Computed values

| compound | space group | case | theory | remark | result |
|---|---|---|---|---|---|
| HF-mediated splitting of the Zr–O bond in the ZrF3-OSi(OH)3 cluster model of zirconium silicate in aqueous media | - | 3 further explicit waters, etchant at 1 mol/L, a path on which the metal first binds the new group | ωB97M-V/C-PCM//B3LYP-D4 | this method missed its lab check; the metal has fewer neighbors than in many solids, so may react far more easily than its film; the metal may hold too few waters; ωB97M-V's barriers on metals are below measured ones; forms with a further bridge, which can be much lower, were left out | overall free-energy barrier ΔG‡ (25 °C, largest climb from the reactants or any earlier minimum) 24.5 kJ/mol; log₁₀(k_TST/s⁻¹) per bond (25 °C, [etchant] = 1 M) 8.5 |
| zinc-blende InP | F-43m | C on In's site, charge -1, C relaxed off the site, no free-carrier scattering, 1e20 defects/cm³ | HSE06 (partly with r2SCAN force constants) + T-matrix and Boltzmann transport | the same calculation in r2SCAN missed its lab check on dopants that give free carriers; the defect's scattering is probably a little low; rough, as its electronic state depends on the k-points | lattice thermal conductivity reduction at 300 K 70 %; added lattice thermal resistivity Δ(1/κL) at 300 K 33 m K/kW |